Computed values

| Compound | Case | Functional | Remark | Result |
|---|---|---|---|---|
| amorphous SiO2 with 4.1 OH per nm² | reaction O-H* + MoO2Cl2 → O-MoO2Cl* + HCl at a full inhibitor layer of (diethylamino)trimethylsilane (bound by SiMe3(NEt2) + H* → SiC3H9* + C4H11N; 2.8 per nm²), 1.45 nm² cell, gas at 10 Pa | transition-state theory on rev-vdW-DF2//r²SCAN+rVV10 | not checked against measurements; one patch of a glass that a learned potential made; the slab has a lower form; with estimated vibrations | log10 of the net rate per site in s⁻¹, ignoring competing reactions (250 °C) -10.4; log10 of the net rate per site in s⁻¹, ignoring competing reactions (400 °C) -8.3; log10 of the net rate per site in s⁻¹, ignoring competing reactions (550 °C) -7.0 |
| a-Si3N4 with 4.3 NH2/nm² and 4.3 NH/nm² | reaction N-H* + Ru(EtCp)2 → N-Ru(EtCp)* + EtCpH (Ru(EtCp)2 = bis(ethylcyclopentadienyl)ruthenium) at a full inhibitor layer of trichloro(propyl)silane (bound by Si(nPr)Cl3 + H* → SiC3H7Cl2* + HCl; 2.6 per nm²), less one molecule per cell,, 1.16 nm² supercell, gas pressure 10 Pa | transition-state theory on rev-vdW-DF2//r²SCAN+rVV10 | not checked against measurements; its edge-sharing tetrahedra may be unusually reactive; one patch of a glass that a learned potential made; the slab has a lower form; with estimated vibrations | log10 of the net rate per site in s⁻¹, ignoring competing reactions (150 °C) -37.1; log10 of the net rate per site in s⁻¹, ignoring competing reactions (250 °C) -30.3; log10 of the net rate per site in s⁻¹, ignoring competing reactions (350 °C) -25.7 |